Computed values

FeGeO3(OH) (space group Pmn21) was studied in r2SCAN+U, where its magnetic moment per atom equals 0.00 μB per atom. Within r²SCAN, MoIrPtAl7 (space group #107) is found to have a magnetic moment per atom of 0.10 μB per atom. NiHPO4·3H2O (space group P1) was studied in r2SCAN+U+rVV10 (remark: the magnetic order is undecided), where its magnetic moment per atom equals 0.12 μB per atom. Within r²SCAN, CsRbPtHg (space group #216) is found to have a magnetic moment per atom of 0.00 μB per atom. Within r²SCAN, CaGa2O4 (space group P21/c) is found to have a magnetic moment per atom of 0.00 μB per atom. Within PBE, Cu4Be3B3S10 (space group #5) is found to have a magnetic moment per atom of 0.00 μB per atom. SrScF5 (space group #63) was studied in r2SCAN+rVV10, where its magnetic moment per atom equals 0.00 μB per atom. pyrochlore lanthanum cerate was studied in r²SCAN, where its magnetic moment per atom equals 0.00 μB per atom. Within r²SCAN, K2HgS2 (space group #57) is found to have a magnetic moment per atom of 0.00 μB per atom. Within r²SCAN, BiZn2O2(PO4) (space group #62) is found to have a magnetic moment per atom of 0.00 μB per atom. Within PBE, ScCuSi (space group P-62m) is found to have a magnetic moment per atom of 0.00 μB per atom. Y3FeO6 (space group #146) was studied in r²SCAN, where its magnetic moment per atom equals 0.00 μB per atom. Within r2SCAN+U, ZnMnO2 (space group #156) is found to have a magnetic moment per atom of 0.00 μB per atom. lanthanum diantimonide (space group #64) was studied in r2SCAN+rVV10, where its magnetic moment per atom equals 0.00 μB per atom. Within r²SCAN, Pr2CoAlO6 (space group #13) (remark: 4f moments left out) is found to have a magnetic moment per atom of 0.00 μB per atom. Within HSE06, rock-salt tantalum nitride is found to have a magnetic moment per atom of 0.00 μB per atom. Within rev-vdW-DF2, orthorhombic CuGeO3 (space group Pmma) is found to have a magnetic moment per atom of 0.00 μB per atom. Within r2SCAN+U, Mg4Cr3O13 (space group P-43m) is found to have a magnetic moment per atom of 0.00 μB per atom. lutetium tantalate (space group #88) was studied in r2SCAN+rVV10, where its magnetic moment per atom equals 0.00 μB per atom. Within r2SCAN+rVV10, Ga3PSe3 (space group #7) is found to have a magnetic moment per atom of 0.00 μB per atom. Within r²SCAN, Cs2CdO2 (space group #139) is found to have a magnetic moment per atom of 0.00 μB per atom. Within r2SCANh, Li4CuAlSe4 (space group #121) is found to have a magnetic moment per atom of 0.00 μB per atom. RbZnP (space group #194) was studied in r2SCAN+rVV10, where its magnetic moment per atom equals 0.00 μB per atom. Within r²SCAN, CsBePO4 (space group P-3m1) is found to have a magnetic moment per atom of 0.00 μB per atom. Within r²SCAN, SrCdSi2O6 (space group #15) is found to have a magnetic moment per atom of 0.00 μB per atom. Within r²SCAN, TaAl2 (space group #191) is found to have a magnetic moment per atom of 0.00 μB per atom. Mn2CuAu3Al2 (space group #224) was studied in PBE, where its magnetic moment per atom equals 0.95 μB per atom. Within r²SCAN, lithium metaarsenite (space group #29) is found to have a magnetic moment per atom of 0.00 μB per atom. CuRh2O4 (space group #141) was studied in HSE06, where its magnetic moment per atom equals 0.00 μB per atom. lanthanum tantalate (space group #88) was studied in PBE, where its magnetic moment per atom equals 0.00 μB per atom. Within r²SCAN, CeZrAs4 (space group #11) is found to have a magnetic moment per atom of 0.00 μB per atom. Sr2MnRuO6 (space group #124) was studied in r²SCAN, where its magnetic moment per atom equals 0.10 μB per atom.